We ran PBEsol on r2SCAN+rVV10 geometries on a slab model of the orthorhombic Pca21 ZrO2 (100) surface (free-standing, 6 cation layers) (polar axis c, with 2 × (O replaced by 2 F) on each face per 26 Å² cell) (remark: not checked against measurements) and found that its surface energy γ (mean of both faces, relative to the crystal and free HF and H2O at 0 K) is -1.03 J/m², its ΔE vs. bulk m-phase (P21/c) and free HF and H2O at 0 K is -224.8 meV per cation, its ΔE_bulk of the parent phase relative to the m-phase (P21/c) is 52.3 meV per cation, its E_sub per substitution of 2 F for one O on the pristine slab, using HF and producing H2O (negative when energetically favoured) is -2.001 eV and its absolute difference in E_vac between the top and bottom surfaces is 0.00 eV.
We ran one-shot HSE06 on r2SCAN+rVV10 orbitals and geometries on an antipolar Pbca HfO2 (001) slab in vacuum (6 cation layers) (indexed on a 10.0 × 5.2 × 5.0 Å cell, with 2 HF taken up on each face per 52 Å² cell) (remark: not checked against measurements) and found that its surface energy γ (mean of both faces, relative to the crystal and free HF at 0 K) is 0.28 J/m², its energy with respect to the bulk monoclinic (P21/c) phase and isolated HF at 0 K is 134.2 meV per cation, its ΔE_bulk of the parent phase relative to the m-phase (P21/c) is 56.9 meV per cation and its binding energy per adsorbed HF relative to the pristine film (negative for favorable binding) is -2.384 eV.
We ran LDA on r2SCAN+rVV10 geometries on a substrate-free Hf0.5Zr0.5O2 film 8 cation layers thick, cut parallel to the (-101) plane of the monoclinic P21/c crystal (Hf and Zr in alternate planes, at +3% biaxial strain, bare) (remark: not checked against measurements) and found that its surface energy γ (mean of both faces, relative to the equally strained crystal) is 1.39 J/m², its energy difference ΔE relative to the undeformed monoclinic (P21/c) bulk crystal is 518.3 meV per cation, its bulk energy difference ΔE (equally strained parent crystal minus unstrained monoclinic P21/c) is 115.1 meV per cation and its absolute difference in E_vac between the top and bottom surfaces is 0.00 eV.